Computed values

Crystal  Symmetry  Case  Method  Conduction-band conductivity mass m*_σ based on HSE06 band energies [m_e]
Mg3HgS4  P-43m  -  a thermal average over PBEsol's bands (fitted to HSE06's)  0.241
beta-GaS  -  -  a thermal average over PBEsol's bands (fitted to HSE06's)  0.578
KYTe2  R-3m  carriers: electrons  a thermal average over PBEsol's bands (fitted to HSE06's)  0.522
AlTe  R3m  carriers: electrons  a thermal average over PBEsol's bands (fitted to HSE06's, with spin-orbit coupling)  0.387